Simulation summary

amorphous HfO2 with 6.7 OH per nm², reaction O-H* + TiCl4 → O-TiCl3* + HCl (first ligand exchange), 1.19 nm² cell / HSE06-D3(BJ)//r²SCAN+rVV10 (remark: r2SCAN+rVV10 missed its lab check on barriers; a higher saddle may lie on the way; a lower path may exist; no saddle was found; one patch of a glass that a learned potential made) / reaction barrier with respect to the adsorbed initial state 1.28 eV
a-SiO2 slab with a surface OH concentration of 4.1 per nm², reaction O-H* + O-B(OiPr)2* → (O)2B(OiPr)* + iPrOH (later ligand exchange; following O-H* + B(OiPr)3 → O-B(OiPr)2* + iPrOH; the grafted B is bonded to one O of the surface), in-plane supercell area of 1.45 nm² / rev-vdW-DF2//r²SCAN+rVV10 (remark: r2SCAN+rVV10 missed its lab check on barriers; one patch of a glass that a learned potential made) / activation energy Ea 0.87 eV / transition-state energy relative to the adsorbed products 0.26 eV / maximum rise in energy from any state to a later one on the full reaction and desorption profile 1.03 eV
bare ZnS(110) of the F4̄3m zinc-blende polymorph, etch step *SH + *SH → *S + H2S(g) (H2S forming from SH and a neighbouring SH; once the site has reacted with 2 HCl), surface area of 1.22 nm² per cell / rev-vdW-DF2//r²SCAN+rVV10 (remark: not checked against measurements; a higher saddle may lie on the way; a spin crossing wasn't calculated; the initial surface may have a lower form; the path doesn't form the gaseous product; the saddle covers only a later part of the step) / activation energy barrier 1.32 eV
amorphous Al2O3 with 7.2 F per nm², ligand transfer F* + SiBr4 → Br* + SiFBr3, which hands Br to a top Al atom (originally bonded to 2 O and 2 F), 1.11 nm² cell / rev-vdW-DF2//r²SCAN+rVV10 (remark: r2SCAN+rVV10 missed its lab check on barriers; one patch of a glass that a learned potential made; the surface is metastable, as it has a lower form) / energy barrier from the adsorbed state 0.71 eV / energy of the transition state relative to the isolated reactants 0.15 eV / ETS − E_products(ads) 0.69 eV / effective activation energy Ea,eff (largest uphill climb from any state to a later one, desorption included) 0.71 eV
LaAlO3 glass, reaction Al-O + H2 → Al-H + H-O of one molecule with one Al-O bond, for cleavage of one typical Al–O bond of length 1.81 Å, Al center bound to 5 O, departing O bound to 2 Al and 1 La, angles at O of 114° and 125° to the bond / rev-vdW-DF2 on r²SCAN+rVV10 geometries (remark: barely checked against measurements; a learned potential made the glass; other bonds change too; probably about 0.2 eV too low, to judge by coupled cluster on molecules; the search is unsure in glasses with a metal; includes the molecule's move from another atom, where it may react more easily; the attacked bond doesn't fully break) / ETS − E(lowest state of the molecule beside the bond) 1.58 eV
Si(100)-p(2×2), bare, with buckled dimers, reaction H2O → OH* + H* (dissociative adsorption), in-plane supercell area of 1.18 nm² / HSE06-D3(BJ)//r²SCAN+rVV10 (remark: r2SCAN+rVV10 missed its lab check on barriers; the path was followed in a higher electronic state) / reaction barrier with respect to the adsorbed initial state 0.41 eV / ΔE‡ relative to separated reactants -0.48 eV / reverse activation energy 1.93 eV
glassy AlOF, ligand transfer F* + AlH(CH3)2 → H* + AlF(CH3)2, which hands H to a top Al atom (originally bonded to 4 F and 2 O), surface area of 1.39 nm² per cell / r²SCAN+rVV10 (remark: this method missed its lab check on barriers; a higher saddle may lie on the way; a lower path may exist; one site of one small amorphous model; the barrier may be largely the molecule's release from another site; the saddle may be that of another motion; the starting site has a lower form) / energy barrier from the adsorbed state 1.71 eV / energy of the transition state relative to the isolated reactants -0.29 eV / ETS − E_products(ads) 1.37 eV
Ge(110) surface with each topmost Ge atom bonded to one H atom, etch step (*Ge)(*GeH)2GeH → the surface without it + GeH2(g) (GeH2 leaving, with its neighbour's H), simulation cell of 1.36 nm² / r²SCAN+rVV10 (remark: this method missed its lab check on barriers; for the first to leave a perfect terrace; the products lie above the transition state; the saddle covers only part of the step) / ΔE‡ 2.63 eV / largest forward energy span between any two states of the reaction profile, including desorption 4.84 eV
clean (110) surface of InAs, reaction SiH4(g) → SiH3* + H* (dissociative adsorption; SiH3 goes to the As atom and H to the In atom) at two bonded surface atoms (bare In and bare As), A = 1.57 nm² per surface cell / ωB97M-V//r²SCAN+rVV10 (remark: r2SCAN+rVV10 missed its lab check on barriers) / energy barrier measured from the adsorbed state 1.49 eV / apparent activation energy (TS relative to the separated reactants) 1.12 eV / reverse activation energy 0.44 eV / overall kinetic barrier (largest cumulative energy climb between any state and a later one) 1.49 eV
Ta3N5 glass, reaction Ta-N + CH3OH → Ta-OCH3 + H-N of one molecule with one Ta-N bond, local geometry of one bond selected for a low transition state: length 1.98 Å, Ta–N–Ta angles involving it 95° and 159°, 5 N nearest neighbours at the attacked Ta, 3 Ta at the leaving N / r²SCAN+rVV10 (remark: barely checked against measurements; a learned potential made the glass; other bonds change too; probably about 0.2 eV too low, to judge by coupled cluster on molecules; the search is unsure in glasses with a metal; includes the molecule's move from another atom, where it may react more easily; the attacked bond doesn't fully break) / ETS − E(lowest state of the molecule beside the bond) 0.53 eV
amorphous InGaZnO4 (bare surface), etch step COF2(g) → COF (on 1 Ga and 1 O) + F (on 2 Zn), with the surface's O-Ga and In-O formed (COF2 breaking its C-F bond), simulation cell of 1.16 nm² / RPBE//r²SCAN+rVV10 (remark: not checked against measurements; a higher saddle may lie on the way; one patch of a glass that a learned potential made; the path starts from an adduct; the saddle covers only a later part of the step) / activation energy Ea with respect to the adsorbed reactant state 0.27 eV / E(TS) − E(separated reactants) 0.50 eV / Ea,overall (largest value of later-state energy minus earlier-state energy) 0.50 eV
2×1-reconstructed clean Ge(001), reaction PH3(g) → PH2* + H* (dissociative adsorption; PH2 goes to the B atom and H to the Ge atom) at the two atoms of one dimer (bare Ge and bare B), A = 2.56 nm² per surface cell / r²SCAN+rVV10 (remark: this method missed its lab check on barriers) / energy barrier measured from the adsorbed state 0.93 eV / apparent activation energy (TS relative to the separated reactants) -0.46 eV / reverse activation energy 1.06 eV
Ga2O3 glass, reaction Ga-O + NH3 → Ga-NH2 + H-O of one molecule with one Ga-O bond, bond selected as typical, Ga–O distance 2.01 Å, first shell of 6 O for the attacked Ga and 3 Ga for the leaving O, Ga–O–Ga angles involving the bond 112°, 136° / rev-vdW-DF2 on r²SCAN+rVV10 geometries (remark: barely checked against measurements; a learned potential made the glass; other bonds change too; probably about 0.2 eV too low, to judge by coupled cluster on molecules; the search is unsure in glasses with a metal; a higher saddle may lie on the way) / ETS − E(lowest state of the molecule beside the bond) 0.85 eV
bare TiN(100) surface, reaction SiCl3* → SiCl2* + Cl* (further dissociation; following Si2Cl6 → SiCl3* + SiCl3*; the grafted Si is bonded to no atom of the surface; SiCl3 = trichlorosilyl), A = 1.16 nm² per surface cell / RPBE//r²SCAN+rVV10 (remark: not checked against measurements; its electronic state is in doubt) / barrier height 0.78 eV / reverse activation energy 0.35 eV
Si0.5Ge0.5(100)-(2×1), with one H on each dimer atom, etch step (*Ge)2(*SiH)Ge• + CCl4(g) → (*Ge)2(*SiH)GeCl + CCl3(g) (the dangling bond taking Cl from CCl4), 1.22 nm² cell / r²SCAN+rVV10 (remark: this method missed its lab check on barriers; one random arrangement of the alloy; semilocal DFT tends to lower or remove radicals' barriers) / activation energy Ea with respect to the adsorbed reactant state 0.01 eV / E(TS) − E(separated reactants) -0.31 eV / transition-state energy relative to the adsorbed products 0.91 eV / largest forward energy span between any two states of the reaction profile, including desorption 0.23 eV
β-Si3N4(0001) with surface group densities of 6.0 nm⁻² for NH2 and 6.0 nm⁻² for NH, etch step (*N)2(*NH)SiH + HF(g) + H2O(g) → (*N)2SiHF···*NH2 + H2O(g) (HF adding across the Si-N back bond (to *NH), with H2O as the proton's relay), simulation cell of 1.50 nm² / rev-vdW-DF2//r²SCAN+rVV10 (remark: r2SCAN+rVV10 missed its lab check on barriers) / activation energy Ea with respect to the adsorbed reactant state 1.03 eV / largest forward energy span between any two states of the reaction profile, including desorption 1.29 eV
rutile SnO2(110), hydroxylated with 4.7 terminal OH/nm² and 4.7 bridging OH/nm², reaction O-InCl2* + H2O → O-InCl(OH)* + HCl (co-reactant's ligand exchange; following O-H* + InCl3 → O-InCl2* + HCl; the grafted In is bonded to one O and one OH of the surface), A = 1.29 nm² per surface cell / ωB97M-V//r²SCAN+rVV10 (remark: r2SCAN+rVV10 missed its lab check on barriers; sensitive to the slab's thickness) / energy barrier measured from the adsorbed state 1.19 eV / apparent activation energy (TS relative to the separated reactants) 0.29 eV / barrier for the back reaction of the adsorbed products 0.04 eV
OH-capped 4H-SiC(0001), one OH per top-layer Si atom, reaction O-H* + SiH3(NiPr2) → O-SiH3* + HNiPr2 (first ligand exchange), A = 0.98 nm² per surface cell / r²SCAN+rVV10 (remark: this method missed its lab check on barriers; a higher saddle may lie on the way; a lower path may exist; on the hexagonally stacked one of this polytype's two terraces) / energy barrier measured from the adsorbed state 0.62 eV / apparent activation energy (TS relative to the separated reactants) 0.10 eV
hexagonal La2O3(0001) hydroxylated to 10.0 OH/nm², reaction O-H* + Ti(NMe2)4 → O-Ti(NMe2)3* + HNMe2 (first ligand exchange), A = 1.20 nm² per surface cell / rev-vdW-DF2//r²SCAN+rVV10 (remark: r2SCAN+rVV10 missed its lab check on barriers) / energy barrier measured from the adsorbed state 0.27 eV / apparent activation energy (TS relative to the separated reactants) -0.77 eV / barrier for the back reaction of the adsorbed products 0.77 eV / maximum uphill energy along the full pathway through desorption, from any state to any later one 0.27 eV
bare Mo(110), reaction Ti(NMe2)3* → Ti(NMe2)2* + NMe2* (further dissociation; following Ti(NMe2)4 → Ti(NMe2)3* + NMe2*; the grafted Ti is bonded to four Mo of the surface), 1.12 nm² cell / r²SCAN+rVV10 (remark: not checked against measurements) / barrier height 0.65 eV / reverse activation energy 0.24 eV
GaN(0001) with three OH and one H2O per four top-layer Ga atoms, one on each, etch step *Ga + *OH + HF(g) + NH3(g) → *Ga-F + H2O(g) + NH3(g) (HF turning OH into H2O, with NH3 as the proton's relay), surface area of 1.05 nm² per cell / ωB97M-V//r²SCAN+rVV10 (remark: not checked against measurements; a barrierless path may exist; a higher saddle may lie on the way; the polar slab has an unscreened field; the saddle covers only a later part of the step; the saddle may be that of another motion; the surface is metastable, as it has a lower form) / forward activation barrier from an intermediate state 0.28 eV / energy of the transition state relative to the isolated reactants -0.93 eV / effective activation energy Ea,eff (largest uphill climb from any state to a later one, desorption included) 1.21 eV
(0001)-oriented LaF3 surface, ligand transfer F* + AlCl(CH3)2 → Cl* + AlF(CH3)2, which hands Cl to a top La atom (originally bonded to 9 F; already with 1 Cl in place of as many F), surface area of 1.33 nm² per cell / r²SCAN+rVV10 (remark: this method missed its lab check on barriers; a higher saddle may lie on the way; a lower path may exist; other bonds change too; the products lie above the transition state; the saddle covers only part of the step; the saddle may be that of another motion) / energy barrier from the adsorbed state 0.36 eV / energy of the transition state relative to the isolated reactants -1.49 eV
H-terminated diamond(111) with one H per top C atom, etch step (*C)3CH + I(g) → (*C)3C• + HI(g) (I• taking H), surface area of 0.88 nm² per cell / HSE06-D3(BJ)//r²SCAN+rVV10 (remark: this method missed its lab check on barriers; its electronic state is in doubt; no saddle was found; semilocal DFT tends to lower or remove radicals' barriers; the gas has taken charge in one state, which semilocal DFT tends to put too low) / energy barrier from the adsorbed state 1.62 eV
Al3O3N glass, reaction Al-O + NH3 → Al-NH2 + H-O of one molecule with one Al-O bond, cleavage of one typical 1.77 Å bond between the attacked Al (bonded to 3 O, 1 N) and O (bonded to 3 Al, at 112° and 114° to the cleaved bond) / PBE0-D3(BJ) on r²SCAN+rVV10 geometries (remark: barely checked against measurements; a learned potential made the glass; other bonds change too; probably about 0.2 eV too low, to judge by coupled cluster on molecules; the search is unsure in glasses with a metal; includes the molecule's move from another atom, where it may react more easily; the attacked bond doesn't fully break; a higher saddle may lie on the way) / ETS − E(lowest state of the molecule beside the bond) 2.41 eV
otherwise clean GaP(001)-2×4 with mixed dimers, reaction Cl* + H* → HCl(g) (recombinative desorption) at the two atoms of one dimer (Ga-Cl and P-H), 2.36 nm² cell / rev-vdW-DF2//r²SCAN+rVV10 (remark: r2SCAN+rVV10 missed its lab check on barriers; no saddle was found) / activation energy Ea 1.52 eV
adsorbate-free (10-10) surface of wurtzite-type ZnO, reaction MeOH → OMe* + H* (dissociative adsorption), A = 1.34 nm² per surface cell / r²SCAN+rVV10 (remark: this method missed its lab check on barriers) / energy barrier measured from the adsorbed state 0.64 eV / apparent activation energy (TS relative to the separated reactants) -0.79 eV / reverse activation energy 0.24 eV
amorphous Si:H at 10 at.% H concentration (cell composition H12Si108), reaction Si-Si + CH3OH → Si-OCH3 + H-Si of one molecule with one Si-Si bond, averaged over 3 representative bonds / rev-vdW-DF2 on r²SCAN+rVV10 geometries (remark: barely checked against measurements; a learned potential made the glass; probably about 0.2 eV too low, to judge by coupled cluster on molecules; many such bonds gave no path; at some sites the attacked bond doesn't fully break; at some sites a higher saddle may lie on the way) / ETS − E(lowest state of the molecule beside the bond) 2.35 eV
pristine InP(110), reaction H2O(g) → OH* + H* (dissociative adsorption; OH goes to the In atom and H to the P atom) at two bonded surface atoms (bare In and bare P), in-plane supercell area of 1.47 nm² / rev-vdW-DF2//r²SCAN+rVV10 (remark: r2SCAN+rVV10 missed its lab check on barriers) / reaction barrier with respect to the adsorbed initial state 1.27 eV / ΔE‡ relative to separated reactants 0.42 eV / activation energy of the back reaction from an intermediate 0.13 eV
(100)-oriented LiF surface, ligand transfer F* + SiF3Cl → Cl* + SiF4, which hands Cl to a top Li atom (originally bonded to 5 F), surface area of 1.18 nm² per cell / ωB97M-V//r²SCAN+rVV10 (remark: r2SCAN+rVV10 missed its lab check on barriers; a lower path may exist) / energy barrier from the adsorbed state 0.65 eV / energy of the transition state relative to the isolated reactants 0.32 eV / ETS − E_products(ads) 0.86 eV / effective activation energy Ea,eff (largest uphill climb from any state to a later one, desorption included) 0.65 eV
bare Nb(110), reaction Ti(NMe2)4 → Ti(NMe2)3* + NMe2* (dissociative adsorption), 1.23 nm² cell / r²SCAN+rVV10 (remark: this method missed its lab check on barriers; its electronic state is in doubt) / energy barrier measured from the adsorbed state 0.44 eV / apparent activation energy (TS relative to the separated reactants) -2.60 eV / reverse activation energy 0.07 eV / overall kinetic barrier (largest cumulative energy climb between any state and a later one) 0.44 eV
otherwise clean InN(11-20), reaction H* + H* → H2(g) (recombinative desorption) at two bonded surface atoms (In-H and N-H), 1.40 nm² cell / RPBE//r²SCAN+rVV10 (remark: r2SCAN+rVV10 missed its lab check on barriers) / barrier height 2.00 eV / barrier for the back reaction of the adsorbed products 0.89 eV
(100)-oriented HfF4 surface, ligand transfer F* + AlCl2(CH3) → Cl* + AlFCl(CH3), which hands Cl to a top Hf atom (originally bonded to 6 F), surface area of 1.52 nm² per cell / rev-vdW-DF2//r²SCAN+rVV10 (remark: r2SCAN+rVV10 missed its lab check on barriers) / activation energy from the initial state 0.11 eV / energy of the transition state relative to the isolated reactants -1.10 eV / ETS − E_products(ads) 0.43 eV / effective activation energy Ea,eff (largest uphill climb from any state to a later one, desorption included) 1.53 eV